Ba1 Cd2 Cs2 S4 [C2/m]; SevenNet-0 (machine-learned potential) (remark: without LO-TO splitting); highest zone-center phonon: 261 cm-1
Mo1 Nb2 Ti1 [P4/mmm]; PET-OMat-S (machine-learned potential) (remark: without LO-TO splitting); highest zone-center phonon: 234 cm-1